Calculated properties

When a shorted capacitor of polar (Pca21) Hf0.5Zr0.5O2 (001) between RuAl(110) electrodes (8 cation planes thick, ordered alloy, CsCl-type RuAl strained to fit the film, abrupt single-domain model, polarization counted from cubic fluorite, with 1/2 F added for each outermost cation at its top interface, polarized toward the top interface, at the interface that the polarization points away from) is calculated with r²SCAN+rVV10 (remark: not checked against measurements), the number of contacts per unit area between film Zr and electrode Al atoms is 2.5 per nm², the closest Zr(film)···Al(electrode) contact is 2.95 angstrom, the average Zr(film)–Al(electrode) contact distance is 2.98 angstrom, the number of contacts per unit area between film Hf and electrode Al atoms is 5.0 per nm², the closest Hf(film)···Al(electrode) contact is 3.07 angstrom and the average Hf(film)–Al(electrode) contact distance is 3.24 angstrom.